## rubidium magnesium cadmium bromide (Rb₃MgCd₂Br₉) [P3̄m1]
r2SCAN+rVV10 results
theoretical E_g: 2.04 eV

## Sr-Sc-Pt-Sn compound Sr₂ScPt₄Sn₃ [P4̄m2]
r2SCAN results
theoretical E_g: 0.00 eV